DFT results

Formula, Symmetry, Case, Method, Remark, Enthalpy of formation [eV per atom]
monoclinic AgCuGa2Te2Se2, C2, -, BLYP, doubtful: it includes the strain energy of another functional's geometry, -0.37
monoclinic YClBr2, C2/m, -, DFT-LDA, doubtful: it includes the strain energy of another functional's geometry, -2.34
WMoCr, P4/nmm, -, r2SCAN meta-GGA, -, 0.16
monoclinic TiSn4S9Se, Cm, "2D sheet, 1 layer", r2SCAN+rVV10, -, -0.68